First-principles data

PBEsol+D3(BJ) gives Ga4NP3 in P-43m (remark: doubtful: it includes the strain energy of another functional's geometry) an energy of mixing from GaP and GaN in the F-43m structure of 150.8 meV/atom. LDA gives Ga2NP in P-4m2 an energy of mixing from GaP and GaN in the F-43m structure of 240.8 meV/atom.